Crystal & Symmetry & Case & Method & Remark & Work function [eV] \\
\hline
PdCo$_2$Ge$_2$ & P4/mbm, No. 127 & (101)-oriented surface, 8.8 Å film & HISS & doubtful & 4.45 \\
TiAs & P2$_1$3, No. 198 & (001)-oriented surface, 7.5 Å film & DFT (PBEsol) & - & 4.07 \\
Mn$_4$FeAl$_5$ & P4/mmm, No. 123 & (110)-oriented surface, 7.9 Å film & HSE06 hybrid DFT & doubtful & 4.63 \\
SrZn$_3$ & Pmmn, No. 59 & (100)-oriented surface, 6.4 Å film & r2SCAN meta-GGA & - & 2.02 \\
MgIn$_3$Sn$_2$ & Cmmm, No. 65 & (010)-oriented surface, 21.4 Å film & DFT (PBEsol) & - & 4.15 \\
V$_4$Rh$_4$Co & I4/mmm, No. 139 & (001)-oriented surface, 3.6 Å film & r2SCAN+rVV10 & - & 4.57 \\
TaIrZn$_2$ & F$\bar{4}$3m, No. 216 & (110)-oriented surface, 8.7 Å film & r2SCAN meta-GGA & - & 4.65 \\
Ca2YAu2AgIn3 & Amm2 & (010) surface, 13.5 Å film & r2SCAN+SOC & - & 3.18 \\
Ta2Se & P4/nmm & sheet, 1 layer & rMS-RPBEl & - & 3.51 \\
RhCu$_5$ & Cmmm, No. 65 & (100)-oriented surface, 5.5 Å film & HSE06 hybrid DFT & - & 4.65 \\
AgAuSn & F$\bar{4}$3m, No. 216 & (110)-oriented surface, 13.6 Å film & mBEEF & - & 4.60 \\
Co$_3$Pt$_2$Al & - & (110)-oriented film, about 8 Å thick ({110} on the underlying tetragonal axes) & BLYP & - & 4.65 \\
Zr$_2$Pd$_3$NiAl$_2$ & P3m1, No. 156 & (11$\bar{2}$0)-oriented surface, 10.5 Å film & HISS & - & 4.28 \\
SrPtGe & P2$_1$3, No. 198 & (001)-oriented surface, 13.2 Å film & r2SCAN+D3(BJ)+SOC & - & 3.33 \\
PtTa$_2$Se$_6$ & - & neutral tantalum vacancy (VTa) in a sheet, 27-atom cell & BEEF-vdW & doubtful & 5.33 \\
Ni3P & - & (001) film, about 10 Å thick, with Co for the outermost Ni & r2SCAN meta-GGA & doubtful & 3.62 \\
Hf2CN & P4/nmm & (110) surface, 6.8 Å film & r2SCAN meta-GGA & - & 2.77 \\
Hf$_2$CuGe$_2$ & C2/m, No. 12 & (010)-oriented surface, 7.6 Å film & DFT (PBEsol) & - & 4.32 \\
TiNbV & P4/nmm, No. 129 & (110)-oriented surface, 6.7 Å film & DFT-LDA & - & 4.22 \\
Ti$_8$N$_3$O$_2$ & C2/m, No. 12 & (110)-oriented surface, 5.0 Å film & DFT (PBEsol) & - & 3.57 \\
Sc4Zr & I4/m & (110) surface, 10.1 Å film & HISS & - & 2.97 \\
Sr2CaMg3 & P4/mmm & (110) surface, 11.5 Å film & HSEsol & - & 2.91 \\
Rb2PdPtO4 & Amm2 & (010) surface, 7.3 Å film & DFT (PBEsol) & - & 3.71 \\
Ca$_4$S$_3$ & R$\bar{3}$m, No. 166 & (11$\bar{2}$0)-oriented surface, 9.9 Å film & DFT-LDA & - & 2.11 \\
ZrCr$_6$Ge$_6$ & P6/mmm, No. 191 & (10$\bar{1}$1)-oriented surface, 11.5 Å film & HSE06 hybrid DFT & - & 4.63 \\
Fe$_5$Co$_6$Si & Immm, No. 71 & (001)-oriented surface, 5.9 Å film & HSE06 hybrid DFT & - & 4.81 \\
HfZr$_2$TiN$_4$ & P3m1, No. 156 & (11$\bar{2}$0)-oriented surface, 7.7 Å film & r2SCAN+SOC & - & 3.88 \\
Sn$_5$BiSe$_6$ & C2/m, No. 12 & (010)-oriented surface, 6.2 Å film & DFT-LDA & doubtful & 4.44 \\
LaY$_3$In$_2$ & - & (110)-oriented film, about 9 Å thick ({10-10} on the underlying hexagonal axes), with Al for the outermost In & r2SCAN meta-GGA & - & 3.41 \\
ZrTi$_2$Sn$_2$Se$_{10}$ & - & neutral titanium vacancy (VTi) in a sheet, 30-atom cell & DFT (PBEsol) & doubtful & 5.55 \\
LaAgAl$_4$Ge$_2$ & R$\bar{3}$m, No. 166 & (10$\bar{1}$0)-oriented surface, 3.7 Å film & HISS & - & 4.31 \\
HfTaSnSe$_6$ & Cm, No. 8 & two-dimensional (2D) nanosheet, 2 layers & HSE06+D3(BJ) & doubtful & 5.36 \\